Simulation summary

KMg₄Al₉Si₉O₃₆ [P1, #1] was studied in r2SCAN for the defects, against the other code's G0W0 band edges, where its p-type pinning energy E_pin(p) − E_VBM(G₀W₀) equals 3.69 eV and its n-type doping limit below the G0W0 CBM equals 2.03 eV.
Li₂AuSb [F-43m, #216] was studied in r2SCAN+rVV10, where its shear modulus μ equals 26 GPa and its elastic modulus (E) equals 68 GPa.
Within r2SCAN+rVV10, Ir₂SbO₆ [C2/m, #12] is found to have a D_calc of 10.29 g/cc, a decomposition energy (negative if stable) of 166 meV per atom and a cohesion energy of 4.91 eV/atom.
Within HSE, Zn₂AuAlS₄ [I-42m, #121] is found to have a calculated band gap of 2.6 eV.
Within band alignment in G0W0 (on r2SCAN's bands), Al₃BN₄(010) surface [Cm, #8] (remark: the crystal distorts in a learned potential) is found to have a G0W0 ionization potential of the most stable surface of 6.99 eV and a one-shot GW electron affinity at the most stable facet of 1.01 eV.
Within r2SCAN+rVV10, Sr₂Rh₂Ga(20-1) surface [C2/c, #15] is found to have a WF of 3.0 eV.
ordered CdTe₀.₅Se₀.₅(102) surface [I-42d, #122] was studied in the study of adsorption in HSE06 (starting from r2SCAN+rVV10's structures), where its HSE06 ΔE_ads(O) equals 2.46 eV, its HSE06 ΔE_ads(S) equals 0.81 eV and its oxygen adsorption energy minus sulfur adsorption energy with the HSE06 hybrid functional equals 1.652 eV.
Within r²SCAN, CaBi7Ti6O23(OH) [P1] (no spin) is found to have a volume of 13 A^3/atom.
Within HSE, ordered InSb₀.₅P₀.₅ [I-42d, #122] is found to have a valence band complexity factor Nv*K* from HSE06 of 0.9, a minimum effective mass of holes over all directions at the HSE06 level of 0.24 m₀, a HSE06-calculated hole mass mh along the highest-mass direction of 0.45 m₀, a minimum same-k energy spacing between the topmost valence band and the next near the valence band maximum in HSE06 of 0.08 eV, an assured valence-band Fermi surface complexity factor Nv*K* from HSE06 of 0.9 and an assured m*_DOS,h (HSE06) of 0.33 m₀.
Au3SnBi2 [Cmcm] was studied in r2SCAN+rVV10, where its net magnetic moment μ equals 0.0 μB/atom.
Within the study of adsorption in HSE06+D4 (starting from r2SCAN's structures), Pd₆Cu₇(110) surface [I4/mmm, #139] is found to have a H adsorption energy (HSE06+D4) of -0.60 eV, a HSE06-D4 adsorption energy of CO of -1.789 eV and a hydrogen adsorption energy minus CO adsorption energy from HSE06 with the D4 dispersion correction of 1.19 eV.
Ge(TeO₃)₂ [P2₁/c, #14] was studied in r²SCAN, where its ε_STH − ε_VBM equals 1.79 eV and its hole self-trapping energy equals 0.498 eV.